DFT (PBEsol) gives PtPd5 (C2/m) a compression modulus of 219 GPa.
DFT (PBEsol) gives orthorhombic LaPd2Au (Pmma) a compression modulus of 112 GPa.
DFT (PBEsol) gives orthorhombic LaPtPd4 (Cmmm) a compression modulus of 160 GPa.
PET-OMat-S (machine-learned potential) predicts that ScNiCu (I4mm) has a compression modulus of 111 GPa.
PET-OMat-S (machine-learned potential) predicts that MgZn3La4Sn4 (C2/m) has a compression modulus of 53 GPa.
PET-OMat-S (machine-learned potential) gives orthorhombic In5GaAl2As8 (Amm2) a compression modulus of 54 GPa.
DFT (PBEsol) predicts that Sc5S6 (C2/m) has a compression modulus of 88 GPa.
EAM (force field) predicts that tetragonal Zr6AuAg (I4/mmm) has a compression modulus of 101 GPa.
rigid-ion Morse (force field) gives Ti3Sn5O16 (C2) a compression modulus of 212 GPa.
DFT (PBEsol) gives Zr4NiZn3 (P4/mmm) a compression modulus of 124 GPa.
PET-MAD-S 1.6+D3(BJ) (machine-learned potential) gives monoclinic Cs2PbGeSb2 (Cm) a compression modulus of 22 GPa.
DFT (r2SCAN) gives monoclinic GaAl3As2PBi (Cm) a compression modulus of 68 GPa.